First-principles data

At the r²SCAN+rVV10 level, ZnSiN2 (R3m) (-1.5% biaxial strain in the (10-10) plane) shows a calculated band gap of 1.17 eV.
According to HSE06, Ag1 In3 Ir2 (P4/mmm) has a calculated band gap of 0.00 eV.